Simulation summary

With r²SCAN+U, we obtain for Ni6OF11 in Cm an average electron effective mass of 46.00 mₑ.
With r²SCAN+rVV10, we obtain for K3As2Br6Cl3 in P-3m1 an average electron effective mass of 0.36 mₑ.
Calculations on TlSH in Cmcm with r²SCAN yield an average electron effective mass of 0.32 mₑ.
Calculations on Zn3BeO4 in I-42m with r²SCAN yield an average electron effective mass of 0.30 mₑ.
With r²SCAN+U, we obtain for Li4Ni5O10 in P-1 an average electron effective mass of 3.20 mₑ.
Calculations on C10H18BrNO4S in P21 with r²SCAN+rVV10 yield an average electron effective mass of 15.00 mₑ.
Calculations on BaCaCdBr6 in P-31c with r²SCAN+rVV10 yield an average electron effective mass of 0.57 mₑ.
With r²SCAN, we obtain for ReO2 in Pbcn an average electron effective mass of 1.30 mₑ.
Calculations on CsTmMnCl6 in P312 with r²SCAN+U+rVV10 yield an average electron effective mass of 6.00 mₑ.
With r²SCAN+rVV10, we obtain for OsOF4 in P21/c an average electron effective mass of 7.10 mₑ.
With r²SCAN+rVV10, we obtain for Tl3Mn2PaSe6 in C2/m an average electron effective mass of 8.50 mₑ.
Calculations on LiRa2AmO6 in Fm-3m with r²SCAN yield an average electron effective mass of 50.00 mₑ.
Calculations on C9H11BrN2O3 in P-1 with r²SCAN+rVV10 yield an average electron effective mass of 13.00 mₑ.
With r²SCAN+rVV10, we obtain for K2NpBr6 in P-31m an average electron effective mass of 21.00 mₑ.
Calculations on RbGdZnSe3 in Cmcm with r²SCAN+rVV10 yield an average electron effective mass of 4.60 mₑ.
Calculations on Na3BaSr2Bi3 in Amm2 with r²SCAN+rVV10 yield an average electron effective mass of 0.11 mₑ.
Calculations on RuAs4 in P21/c with r²SCAN yield an average electron effective mass of 0.52 mₑ.
With r²SCAN+rVV10, we obtain for CdBrCl in P3m1 an average electron effective mass of 0.34 mₑ.
With r²SCAN+rVV10, we obtain for C13H9ClFNO in Cc an average electron effective mass of 7.00 mₑ.
With r²SCAN, we obtain for Cd2GaSbO6 in R3 an average electron effective mass of 0.21 mₑ.
Calculations on PON in Cc with r²SCAN yield an average electron effective mass of 0.92 mₑ.
Calculations on CsLaSe4 in P4/nbm with r²SCAN+rVV10 yield an average electron effective mass of 0.53 mₑ.
With r²SCAN+rVV10, we obtain for K4Cu2SbAs in Amm2 an average electron effective mass of 0.43 mₑ.
With r²SCAN, we obtain for SrBeUN3 in P21/m an average electron effective mass of 5.20 mₑ.